Simulation summary

Q: What does r2SCAN with HSE06 band edges give for a Ti interstitial defect (Tiᵢ) in cubic ordered In₀.₂₅Al₀.₇₅P [#215] (ordered alloy, under the most favorable growth conditions for the defect, Δμ_Ti = -1.89 eV relative to the elemental phase) (remark: a lower state may be missing; an unsure finite-size correction; not checked against measurements)?
A: The formation energy with Fermi level at valence band top (charge +4) is 0.31 eV and the formation energy with Fermi level at valence band top (charge +3) is 0.59 eV.